DFT results

crystal, system, method, remark, formation energy with the Fermi level at midgap [eV], favoured charge state with the Fermi energy at the middle of the band gap [e], "defect formation energy ΔHD,q (q = +1, EF = EV) [eV]", "defect formation energy ΔHD,q (q = -1, EF = EV) [eV]"
t-zirconia, "phosphorus incorporated on the zirconium sublattice (P_{Zr}), each chemical potential set to the energy per atom of the pure element", hybrid DFT (HSE06), a hybrid suits this metal reservoir poorly; not checked against measurements, 4.52, 1, 1.65, 10.71